Simulation summary

Hf2B3C [Imm2] by r2SCAN (remark: doubtful: the cell and its end members may not have kept one structure) → mixing enthalpy with respect to P6/mmm HfB2 and P6/mmm HfC2 98.81 meV atom⁻¹